DFT results

## monoclinic TaSbNbVO10 (Pm)
SCAN results
remark: doubtful: it includes the strain energy of another functional's geometry
ΔH_mix relative to Ta2NbVO10 (Pm) and Sb2NbVO10 (Pm): 1.888 meV per atom